First-principles data

* 2H-MoS2 (space group P63/mmc), O on S's site next to a vacancy of S, 2H polytype, at the measured lattice, charge 0, C3v symmetry: r²SCAN mean separation of the defect's oxygen atom from 3 neighbouring molybdenum atoms 2.041 Å, total spin magnetic moment 0 Bohr magnetons